First-principles data

CoPt2Cu4 [Immm]
functional: PBEsol
longitudinal sound velocity vl (polycrystalline): 4.705 km s⁻¹
polycrystalline transverse sound velocity: 2.259 km s⁻¹
Debye characteristic temperature from elastic data: 326.4 K

monoclinic GdY3Sc4O12 [Pm, no. 6]
functional: PBEsol
longitudinal sound velocity vl (polycrystalline): 7.297 km s⁻¹
polycrystalline transverse sound velocity: 3.967 km s⁻¹
Debye characteristic temperature from elastic data: 573.7 K
harmonic mean of the directional hole effective masses: 0.963 m0

cubic MgTe [Fm-3m, no. 225]
functional: PBEsol
longitudinal sound velocity vl (polycrystalline): 4.381 km s⁻¹
polycrystalline transverse sound velocity: 2.598 km s⁻¹
Debye characteristic temperature from elastic data: 290.1 K

cubic TaVRuAl [F-43m, no. 216]
functional: PET-OMat-S (machine-learned potential)
longitudinal sound velocity vl (polycrystalline): 5.694 km s⁻¹
polycrystalline transverse sound velocity: 3.105 km s⁻¹
Debye characteristic temperature from elastic data: 416.1 K

monoclinic ordered Cs1.5K0.5AgSb0.5As0.5 [Pm, no. 6]
functional: PBEsol
longitudinal sound velocity vl (polycrystalline): 2.338 km s⁻¹
polycrystalline transverse sound velocity: 1.193 km s⁻¹
Debye characteristic temperature from elastic data: 120.4 K

triclinic ZnCo3Te4O12 [P-1, no. 2]
functional: PBEsol
remark: not the ground state
longitudinal sound velocity vl (polycrystalline): 5.216 km s⁻¹
polycrystalline transverse sound velocity: 2.787 km s⁻¹
Debye characteristic temperature from elastic data: 409.5 K

monoclinic Na2LaYTe3S [Pm, no. 6]
functional: PBEsol
longitudinal sound velocity vl (polycrystalline): 3.330 km s⁻¹
polycrystalline transverse sound velocity: 1.948 km s⁻¹
Debye characteristic temperature from elastic data: 206.8 K

cubic Ti3SnC [Pm-3m, no. 221]
functional: MACE-MPA-0 (machine-learned potential)
longitudinal sound velocity vl (polycrystalline): 6.134 km s⁻¹
polycrystalline transverse sound velocity: 3.391 km s⁻¹
Debye characteristic temperature from elastic data: 456.1 K

Ga4B2N4AsP [Cm]
functional: PBEsol
longitudinal sound velocity vl (polycrystalline): 7.529 km s⁻¹
polycrystalline transverse sound velocity: 4.398 km s⁻¹
Debye characteristic temperature from elastic data: 637.5 K

V3MoB4 [Pm]
functional: PBEsol
longitudinal sound velocity vl (polycrystalline): 9.651 km s⁻¹
polycrystalline transverse sound velocity: 5.973 km s⁻¹
Debye characteristic temperature from elastic data: 935.1 K

cubic Cs2AgRhF6 [Fm-3m, no. 225]
functional: SevenNet-l3i5 (machine-learned potential)
longitudinal sound velocity vl (polycrystalline): 3.024 km s⁻¹
polycrystalline transverse sound velocity: 1.188 km s⁻¹
Debye characteristic temperature from elastic data: 152.0 K

rhombohedral Pt6Al5In3Si [R3, no. 146]
functional: PBEsol
longitudinal sound velocity vl (polycrystalline): 4.673 km s⁻¹
polycrystalline transverse sound velocity: 2.394 km s⁻¹
Debye characteristic temperature from elastic data: 310.3 K

cubic Hf2FeCu [Fm-3m, no. 225]
functional: PET-OMat-S (machine-learned potential)
longitudinal sound velocity vl (polycrystalline): 4.064 km s⁻¹
polycrystalline transverse sound velocity: 1.898 km s⁻¹
Debye characteristic temperature from elastic data: 251.9 K

cubic ordered NpAs0.75P0.25 [Im-3m, no. 229]
functional: PBEsol
longitudinal sound velocity vl (polycrystalline): 3.495 km s⁻¹
polycrystalline transverse sound velocity: 1.577 km s⁻¹
Debye characteristic temperature from elastic data: 195.9 K

Heusler TiFe2Si
functional: vdW-DF2
longitudinal sound velocity vl (polycrystalline): 7.550 km s⁻¹
polycrystalline transverse sound velocity: 4.418 km s⁻¹
Debye characteristic temperature from elastic data: 635.5 K

cubic Mn2FeSn [F-43m, no. 216]
functional: PET-OMat-S (machine-learned potential)
longitudinal sound velocity vl (polycrystalline): 4.622 km s⁻¹
polycrystalline transverse sound velocity: 2.488 km s⁻¹
Debye characteristic temperature from elastic data: 347.0 K

CoNi4Cu5 [C2/m]
functional: PBEsol
longitudinal sound velocity vl (polycrystalline): 5.652 km s⁻¹
polycrystalline transverse sound velocity: 2.863 km s⁻¹
Debye characteristic temperature from elastic data: 431.9 K

Ca2Pt2SiGe [P21]
functional: PBEsol
longitudinal sound velocity vl (polycrystalline): 3.745 km s⁻¹
polycrystalline transverse sound velocity: 1.373 km s⁻¹
Debye characteristic temperature from elastic data: 166.8 K

cubic CuAlGe [F-43m, no. 216]
functional: PET-MAD-S 1.6 (machine-learned potential)
longitudinal sound velocity vl (polycrystalline): 5.249 km s⁻¹
polycrystalline transverse sound velocity: 2.798 km s⁻¹
Debye characteristic temperature from elastic data: 371.4 K

V2MoFe [Fm-3m]
functional: PET-OMat-S (machine-learned potential)
longitudinal sound velocity vl (polycrystalline): 6.457 km s⁻¹
polycrystalline transverse sound velocity: 3.481 km s⁻¹
Debye characteristic temperature from elastic data: 490.4 K

monoclinic ordered Al0.375In0.375Ga0.25P0.25As0.75 [Cm, no. 8]
functional: PET-MAD-S 1.6+D3(BJ) (machine-learned potential)
longitudinal sound velocity vl (polycrystalline): 4.924 km s⁻¹
polycrystalline transverse sound velocity: 2.743 km s⁻¹
Debye characteristic temperature from elastic data: 315.9 K

In2Al3Ga3P6Sb2 [Cm]
functional: PET-OMAD-S (machine-learned potential)
longitudinal sound velocity vl (polycrystalline): 5.092 km s⁻¹
polycrystalline transverse sound velocity: 2.731 km s⁻¹
Debye characteristic temperature from elastic data: 316.9 K

rhombohedral Sr3Zn3SiGe2 [R32, no. 155]
functional: HSE06
longitudinal sound velocity vl (polycrystalline): 4.581 km s⁻¹
polycrystalline transverse sound velocity: 2.807 km s⁻¹
Debye characteristic temperature from elastic data: 316.1 K

monoclinic Co3In2O8 [C2/m, no. 12]
functional: r2SCAN
longitudinal sound velocity vl (polycrystalline): 6.805 km s⁻¹
polycrystalline transverse sound velocity: 3.400 km s⁻¹
Debye characteristic temperature from elastic data: 520.5 K

orthorhombic ordered In0.4Al0.6Sb [Imm2, no. 44]
functional: PBEsol
longitudinal sound velocity vl (polycrystalline): 4.120 km s⁻¹
polycrystalline transverse sound velocity: 2.283 km s⁻¹
Debye characteristic temperature from elastic data: 240.5 K

monoclinic Sc2V3O8 [C2/m, no. 12]
functional: PBEsol
longitudinal sound velocity vl (polycrystalline): 8.027 km s⁻¹
polycrystalline transverse sound velocity: 4.089 km s⁻¹
Debye characteristic temperature from elastic data: 620.9 K

orthorhombic SnGeCSi5 [P222, no. 16]
functional: PBEsol
longitudinal sound velocity vl (polycrystalline): 6.412 km s⁻¹
polycrystalline transverse sound velocity: 3.512 km s⁻¹
Debye characteristic temperature from elastic data: 438.4 K

TiMnIrSn [F-43m]
functional: PET-OMat-S (machine-learned potential)
longitudinal sound velocity vl (polycrystalline): 5.455 km s⁻¹
polycrystalline transverse sound velocity: 2.950 km s⁻¹
Debye characteristic temperature from elastic data: 396.5 K

cubic Sr2AgBi [Fm-3m, no. 225]
functional: PBEsol+D3(BJ)
longitudinal sound velocity vl (polycrystalline): 3.343 km s⁻¹
polycrystalline transverse sound velocity: 1.972 km s⁻¹
Debye characteristic temperature from elastic data: 210.6 K

cubic MgNbOsGa [F-43m, no. 216]
functional: MACE-MPA-0 (machine-learned potential)
longitudinal sound velocity vl (polycrystalline): 5.202 km s⁻¹
polycrystalline transverse sound velocity: 2.260 km s⁻¹
Debye characteristic temperature from elastic data: 303.3 K

monoclinic Al3Ga3PAs2Sb3 [Cm, no. 8]
functional: MACE-MPA-0 (machine-learned potential)
longitudinal sound velocity vl (polycrystalline): 4.656 km s⁻¹
polycrystalline transverse sound velocity: 2.556 km s⁻¹
Debye characteristic temperature from elastic data: 286.2 K

CoPt [P4/nmm]
functional: PBEsol
longitudinal sound velocity vl (polycrystalline): 5.016 km s⁻¹
polycrystalline transverse sound velocity: 2.656 km s⁻¹
Debye characteristic temperature from elastic data: 376.8 K